Compound, System, Theory, Remark, Result
amorphous phase of In-Ga-Zn-O with 2:1:1 cation stoichiometry, "In atom (bonded to 6 O at 2.07 to 2.51 Å), defect-free, quenched sample 1", r2SCAN, "such values missed their lab check, which had only other elements; a learned potential made the glass; the sign means little, as η is near 1", quadrupole coupling constant C_Q of ¹¹⁵In 224 MHz; quadrupolar asymmetry 0.93
the gas-phase ion-pair formation e⁻ + Mo(C2H4)(CO)3 → Mo(C2H4)(CO)2⁻ + CO⁺ + e⁻, -, r²SCAN-D4//ωB97X-D3(BJ), not checked against measurements, 0 K thermochemical threshold energy 14.83 eV
TS of the ligand exchange Pt(CH3)2(CO)2(g) + SiH2Cl2(g) → Pt(CH3)Cl(CO)2(g) + SiH2ClCH3(g), singlet path, ωB97X-D3(BJ), -, absolute frequency of the imaginary mode 64 cm-1; Hirshfeld charge of the first reactant fragment 0.53 e
aqueous reaction of HF with SiF3–N(SiH3)2 (a molecular model of silicon nitride) to cleave the Si–N linkage, "3 further explicit waters, etchant at 1 mol/L, associative path", DLPNO-CCSD(T)/CBS//B3LYP-D4 plus ωB97M-V/SMD solvation, this method missed its lab check; the change with temperature is unreliable; ωB97M-V's Si-N barriers are far below those from measured etch rates, log10(k_Eyring/s⁻¹) per bond at 80 °C with 1 mol/L etchant 4.5